MoTa₈ (I4/mmm, No. 139), compare: mixture
functional: BEEF-vdW against the same mixture relaxed again
formation energy from competing phases (BEEF-vdW): 11 meV atom⁻¹

CdCaO₂ (P4/mmm, No. 123)
functional: r2SCANh
ε_∞: 4.32
lowest optical phonon frequency at Γ: 139 cm-1
highest phonon frequency at Γ with the non-analytical term correction: 535 cm-1